Computed values

Formula & Symmetry & Case & Functional & Formation energy [eV] \\
\hline
orthorhombic CuGeAsTe & Pca21 & neutral copper vacancy defect, in the copper-rich limit & r²SCAN+rVV10 & 0.2 \\
trigonal barium magnesium niobate & P-3m1 & neutral oxygen vacancy defect, in the oxygen-rich limit & r2SCAN & 6.5 \\